Computed values

Crystal  Symmetry  Theory  Bulk modulus [GPa]
Nb4RhPt3  P4/mmm  DFT-r2SCAN  246
LiTiSi2O6  C2/c, No. 15  r2SCAN+U  123